crystal	system	theory	remark	thermodynamically stable charge state over the entire 4H-SiC band gap [e]
C on Si's site near the interface of nitrided SiO2 on 4H-SiC(11-20)	6.8 Å into the 4H-SiC from interface 1, at a site bonded to 4 C	DFT-HSE06	one site in one model; shallow levels aren't counted	0.00